Calculated properties

Ga diffusion along the Σ7 (21-30)[0001] symmetric tilt grain boundary in hcp Ru; RPBE (remark: the same calculation in r2SCAN missed its lab check); segregation energy referenced to the solute's lowest-energy site in bulk Ru (negative values favor segregation): -0.81 eV
Co diffusion along the coincident-site Ru(0001)/TiN(111) heterointerface (Ti-terminated TiN), 16:13 surface unit cells, twist angle 13.9°, in-plane strain in TiN of 0.3% and 0.3%; DFT (r2SCAN) (remark: this method missed its lab check; an idealized interface); segregation energy referenced to the solute's lowest-energy site in bulk Ru (negative values favor segregation): -0.45 eV